{"formula": "Ca4Tc5O20", "sg": "C2/c", "case": "(010) surface", "xc": "r2SCAN meta-GGA", "ΔE_ads of undissociated H₂ at the r²SCAN level [eV]": -0.10}
{"formula": "(211) ScMo₃ surface", "sg": "#225", "xc": "r2SCAN meta-GGA", "WF [eV]": 3.6}